crystal	space group	system	theory	result
trigonal calcium zirconium oxide	P3m1, No. 156	biaxial ε∥ = -2%, (0001) plane	DFT-LDA	strain-induced change in total energy 10.89 meV per atom; direction-averaged in-plane stress σip (positive for tension) -7.204 GPa
rock-salt ScS	Fm-3m	-	DFT (PBEsol)	DOS within ~0.2 eV of EF 0.508 states/eV per atom; average Fermi velocity 7.530 10⁵ m/s
orthorhombic VNbO4	Cmmm, No. 65	collinear AFM, moments changing sign from one (010) plane to the next	PBE+U	magnetization M 0.00 μB/atom
orthorhombic ZnPbPSb	Pmm2, No. 25	-	DFT (PBE)	volume 29.3 Å3/atom
cubic LiMg2Pd	Fm-3m, No. 225	-	DFT (PBE)	calculated band gap 0.00 eV
InAl3P2As2	Pmm2	at 1.5 GPa	HSE06@PBE	calculated band gap 1.76 eV
V6AlSb	Pm-3	-1.5% biaxial strain in the (111) plane	DFT (PBE)	DOS within ~0.2 eV of EF 1.439 states/eV per atom; strain-induced change in total energy 1.797 meV per atom; direction-averaged in-plane stress σip (positive for tension) -2.076 GPa
zircon (ZrSiO4)	-	+1.5% uniaxial deformation along [001], cell otherwise fixed	DFT (PBEsol)	strain-induced change in total energy 3.159 meV per atom; uniaxial stress (+ tensile, − compressive) 6.593 GPa